Computed values

At the r²SCAN+rVV10 level, AgHg2InBr4 (P1) shows a conduction-band effective mass at 16° from [111] of 0.55 m0, an electron effective mass at 15° from the c axis of 0.83 m0 and a conduction-band effective mass at 20° from [1−10] of 0.90 m0.
At the r²SCAN level, Li8SrCd4 (I4/mmm) shows an average volume per atom of 21.8 Å³/atom.